Simulation summary

GeZrBi2Br2, two-dimensional structure by MS2 (remark: doubtful: it includes the strain energy of another functional's geometry) → formation energy -0.34 eV per atom
YAlN2 (yttrium aluminum nitride) in P3m1, trigonal by optB88-vdW → formation energy -1.69 eV per atom
manganese aluminum (MnAl) in Pm-3m, cubic by LDA (remark: not the ground state; doubtful: it includes the strain energy of another functional's geometry) → formation energy 0.01 eV per atom; vs experiment: MnAl (phase not stated): formation enthalpy -43.4 kJ/mol
Na6CoO4 (sodium cobalt oxide) in P42/nmc, tetragonal by PBE+U → formation energy -1.43 eV per atom